{"compound": "O₇SnZr₃", "space_group": "P2₁", "method": "derived from HSE06, and from the study of self-trapping (r2SCAN, with the carrier's self-interaction removed), with any spin-orbit correction", "calculated band gap (including any spin-orbit correction) minus the self-trapped hole level depth [eV]": 2.01}
{"compound": "AsBO₃Sr₃", "space_group": "P6₃/mmc", "method": "derived from HSE06, and from the study of self-trapping (r2SCAN, with the carrier's self-interaction removed), with any spin-orbit correction", "calculated band gap (including any spin-orbit correction) minus the self-trapped hole level depth [eV]": 2.10}
{"compound": "O₈SeTe₃", "space_group": "P1̄", "method": "derived from HSE06, and from the study of self-trapping (r2SCAN+rVV10, with the carrier's self-interaction removed), with any spin-orbit correction", "calculated band gap (including any spin-orbit correction) minus the self-trapped hole level depth [eV]": 2.43}
{"compound": "AlO₄Sb", "space_group": "C2/m", "method": "derived from HSE06, and from the study of self-trapping (r2SCAN, with the carrier's self-interaction removed), with any spin-orbit correction", "calculated band gap (including any spin-orbit correction) minus the self-trapped hole level depth [eV]": 1.74}
{"compound": "B₂CaGeO₆", "space_group": "R3̄", "method": "derived from HSE06, and from the study of self-trapping (r2SCAN, with the carrier's self-interaction removed), with any spin-orbit correction", "calculated band gap (including any spin-orbit correction) minus the self-trapped hole level depth [eV]": 4.48}
{"compound": "Y3BiO6", "space_group": "R-3", "method": "derived from HSE06, and from the study of self-trapping (r2SCAN, with the carrier's self-interaction removed), with any spin-orbit correction", "calculated band gap (including any spin-orbit correction) minus the self-trapped hole level depth [eV]": 1.63}
{"compound": "B₂S₃", "space_group": "P2₁/c", "method": "derived from HSE06, and from the study of self-trapping (r2SCAN+rVV10, with the carrier's self-interaction removed), with any spin-orbit correction", "calculated band gap (including any spin-orbit correction) minus the self-trapped hole level depth [eV]": 2.38}
{"compound": "B₂MgO₄", "space_group": "C2/c", "method": "derived from HSE06, and from the study of self-trapping (r2SCAN, with the carrier's self-interaction removed), with any spin-orbit correction", "calculated band gap (including any spin-orbit correction) minus the self-trapped hole level depth [eV]": 6.40}
{"compound": "DyAsO4", "space_group": "I41/amd", "method": "derived from HSE06, and from the study of self-trapping (r2SCAN, with the carrier's self-interaction removed), with any spin-orbit correction", "remark": "4f levels left out", "calculated band gap (including any spin-orbit correction) minus the self-trapped hole level depth [eV]": 4.30}
{"compound": "calcite-type BO₃Sc", "method": "derived from HSE06, and from the study of self-trapping (r2SCAN+rVV10, with the carrier's self-interaction removed), with any spin-orbit correction", "calculated band gap (including any spin-orbit correction) minus the self-trapped hole level depth [eV]": 4.43}
{"compound": "Ba₄Nb₂O₉", "space_group": "P6₃/m", "method": "derived from HSE06, and from the study of self-trapping (r2SCAN, with the carrier's self-interaction removed), with any spin-orbit correction", "calculated band gap (including any spin-orbit correction) minus the self-trapped hole level depth [eV]": 2.76}
{"compound": "delafossite CuO₂Y", "space_group": "R3̄m", "method": "derived from HSE06, and from the study of self-trapping (r2SCAN, with the carrier's self-interaction removed), with any spin-orbit correction", "calculated band gap (including any spin-orbit correction) minus the self-trapped hole level depth [eV]": 3.31}
{"compound": "Li₂O₉Ti₄", "space_group": "P3̄c1", "method": "derived from HSE06, and from the study of self-trapping (r2SCAN, with the carrier's self-interaction removed), with any spin-orbit correction", "calculated band gap (including any spin-orbit correction) minus the self-trapped hole level depth [eV]": 2.99}
{"compound": "CaO₄S", "space_group": "I4₁/amd", "method": "derived from HSE06, and from the study of self-trapping (r2SCAN, with the carrier's self-interaction removed), with any spin-orbit correction", "calculated band gap (including any spin-orbit correction) minus the self-trapped hole level depth [eV]": 5.86}
{"compound": "CFO₃Tl₃", "space_group": "P2₁", "method": "derived from HSE06, and from the study of self-trapping (r2SCAN+rVV10, with the carrier's self-interaction removed), with any spin-orbit correction", "calculated band gap (including any spin-orbit correction) minus the self-trapped hole level depth [eV]": 2.12}
{"compound": "Ga₂MgN₄Si", "space_group": "Pmn2₁", "method": "derived from HSE06, and from the study of self-trapping (r2SCAN, with the carrier's self-interaction removed), with any spin-orbit correction", "calculated band gap (including any spin-orbit correction) minus the self-trapped hole level depth [eV]": 3.74}